DFT results

Formula  Symmetry  Method  Atomic volume [Å³ per atom]
FeScGaAlN₄  P3̄m1, no. 164  r2SCAN  11.1
IrAsO₄  P2₁/c, no. 14  r2SCAN+rVV10  9.9
CuIn₃Si₂  P1̄, no. 2  r2SCAN  22.3
LiCu3O4  C2/m  r2SCAN+U  9.7